DFT results

SrCo2F6 (P-31m)
functional: HSE06 (on a learned potential's structures, which DFT didn't relax again where its forces were small, with any size correction from that potential's own relaxations, and in HSE06's lattice)
HSE06 hybrid-functional 3D percolation barrier for fluorine vacancy hopping: 0.87 eV

RbVF6 (R-3), ion: F, by: vacancy, directions: 3
functional: a search for hops corrected in HSE06 (with a learned potential, which alone relaxed some or all structures)
remark: here with no correction for the supercell's size
HSE06 hybrid-functional 3D percolation barrier for fluorine vacancy hopping: 0.26 eV